When benzoic acid adsorbed on a-SiO₂ slab with 4.1 surface OH per nm² (1.45 nm² supercell, gas pressure 10 Pa) is calculated with transition-state theory on rev-vdW-DF2//r2SCAN+rVV10 (remark: not checked against measurements; one patch of a glass that a learned potential made; the slab has a lower form), the log10(equilibrium coverage) of the molecularly adsorbed species at 250 °C, as a fraction of sites and with reactions neglected is -2.8.
We ran transition-state theory on HSE06-D3(BJ)//r2SCAN+rVV10 on W(CO)6 adsorbed on a-Si₃N₄ with 4.3 NH₂/nm² and 4.3 NH/nm² (1.16 nm² supercell, gas pressure 10 Pa) (remark: not checked against measurements; one patch of a glass that a learned potential made; the slab has a lower form) and found that its log10(equilibrium coverage) of the molecularly adsorbed species at 250 °C, as a fraction of sites and with reactions neglected is -6.9.